First-principles data

Calculations on a Ga atom (neighbours O at 1.85, 1.92, 1.96, 2.04, 2.09 and 2.10 Å; nearest metal Ga at 2.82 Å; 3.77 Å from the defect) at an O vacancy (charge +2; the missing O was bonded to 3 Ga; nearest metals Ga at 1.9 Å, Ga at 2.1 Å, Ga at 2.3 Å, Ga at 3.0 Å and Ga at 3.1 Å) in non-crystalline Ga2O3 with r2SCAN (remark: such values missed their lab check; a learned potential made the glass; includes a lasting rearrangement of the glass) yield a C_Q(⁷¹Ga) of -25.5 MHz and a quadrupolar asymmetry of 0.67.
Calculations on a Zn atom (bonded to 4 O; 3.70 Å from the defect) at an O vacancy holding two H (charge +2; as one H on metal and a hydroxyl; the missing O was bonded to 1 Ga and 3 Zn; nearest metals Ga at 1.7 Å, Zn at 2.0 Å, Zn at 2.1 Å, Zn at 2.4 Å and Ga at 3.3 Å) in In-Ga-Zn oxide (amorphous, 1:3:6 metal atomic ratio) with LAK on r2SCAN geometries (remark: such values missed their lab check; a learned potential made the glass; includes a lasting rearrangement of the glass) yield a ⁶⁷Zn quadrupole coupling constant (C_Q) of -18.6 MHz.
Calculations on wurtzite-structure AlN containing 4.17 at.% zinc and 4.17 at.% zirconium relative to total cations (unstressed, one Al44Zn2Zr2N48 SQS, +P to −P along the lowest unconstrained path located, 48 f.u. switched) with r2SCAN+rVV10 (remark: not checked against measurements) yield a ferroelectric switching barrier of 84.2 meV per formula unit.
With HISS, we obtain for two H trapped at one O vacancy in amorphous In–Ga–Zn–O with an In:Ga:Zn cation ratio of 4:1:1 (averaged over sites, EF = CBM, ½O2 and ½H2 references) (remark: a learned potential made the glass; not checked against measurements) a defect formation energy E^f[X^q] for q = +2 of 2.91 eV and a defect formation energy E^f[X^q] for q = 0 of 4.05 eV.
Calculations on the reaction Mo(CO)5* + H2 → Mo(CO)4(H2)* + CO on amorphous SiO2 with 4.1 OH groups per square nanometer and the Mo(CO)5 adsorbate left when Mo(CO)6 reacts and CO leaves (1.45 nm² supercell, gas pressure 10 Pa) with transition-state theory on HSE06-D3(BJ)//r2SCAN+rVV10 (remark: not checked against measurements; a higher saddle may lie on the way; an unconfirmed saddle; from a constrained structure, not a true saddle; one patch of a glass that a learned potential made; the slab has a lower form) yield a log10 of the forward rate constant from the adsorbed state (s⁻¹) at 250 °C of -0.6.
With LAK on r2SCAN geometries, we obtain for Sb-doped 4H-SiC (P6₃mc, 1.0×10²¹ cm⁻³, 2.08% of C sites substituted) (ordered array of neutral impurities on hexagonal (h) sites, 4 nearest-neighbor Si, pure host's r2SCAN lattice, local symmetry 3m, spin-orbit coupling neglected) (remark: not checked against measurements; another form is close in energy, and other methods may prefer it) a mean energy of the Sb p level in the valence band (above the valence band edge) of -0.27 eV, a bottom of the Sb p level in the valence band (above the valence band edge) of -0.50 eV, a top of the Sb p level in the valence band (above the valence band edge) of -0.04 eV, a filling of the Sb p level in the valence band of 100 % and a share on Sb of the Sb p level in the valence band of 30 %.
Calculations on a substitutional Ti atom in cubic metallic rhodium (space group Fm-3m) with RPBE on r2SCAN geometries (remark: not checked against measurements) yield a dissolution energy of Ti, referenced to bulk Ti of -2.36 eV.
Calculations on a free-standing 0.61 nm thick (110) film of NiAl (space group Pm-3m) (3 atomic layers, with 8.6 H atoms/nm² adsorbed in an ordered layer on the top face) with r2SCAN (remark: not checked against measurements) yield a hydrogen adsorption energy ΔE_ads per adatom (referenced to ½ H2, negative if favorable, without zero-point correction) of -0.36 eV.